Crystal & Space group & Method & Remark & Result \\
\hline
Cs$_5$AuSOSe & P4mm, no. 99 & SevenNet-0 (machine-learned potential) & - & formation energy -0.94 eV/atom \\
BaAl$_2$Sn$_3$ & P6/mmm, no. 191 & PBEsol & doubtful: it relaxed to a cell whose proportions differ from the given one's by over 8% & resistivity times mean free path, ρλ (along c) 8.478 10⁻¹⁶ Ω m² \\